## intermetallic Ta5Mn4Fe (#123)
DFT-r2SCAN results
spin polarization near the Fermi level: 47.40 %
max. atomic spin moment ms: 1.370 μ_B

## NaRhF6 (sodium rhodium fluoride) (#225), oxygen dopant on a fluorine site, 4.17% O
DFT-r2SCAN results
remark: doubtful
spin polarization near the Fermi level: -76.08 %
net spin magnetic moment per cell: 3.076 μ_B
max. atomic spin moment ms: 1.148 μ_B